Simulation summary

crystal & case & method & remark & thermodynamically stable charge state for all Fermi levels in the Si$_{0.75}$Ge$_{0.25}$ gap [e] \\
\hline
Si dangling bond (backed by one Ge, one O and one Si) with As in place of the Si near the interface of HfO2/SiO2 on Si0.75Ge0.25(001) strained to Si & 0.6 Å into Si$_{0.75}$Ge$_{0.25}$ from interface 1 (top (001) face of Si$_{0.75}$Ge$_{0.25}$, in contact with SiO$_{2}$) & HSE06 & one site in one model; shallow levels aren't counted & 0.00 \\
Si dangling bond (backed by two O and one Si) with added Cl near the interface of SiO2 on Si0.75Ge0.25(110) strained to Si & in the amorphous SiO$_{2}$, 1.4 Å away from interface 1 & r²SCAN & one site in one model; shallow levels aren't counted; a lower structure may be missing & 0.00 \\